DFT results

DFT-r2SCAN predicts that Mg substituting for Sc in Y3Sc2InN6 (space group P2/m) (1 in 4) has a computed largest energy gap near the Fermi level of 1.234 eV and a computed E_LUMO − E_HOMO of 0.000 eV.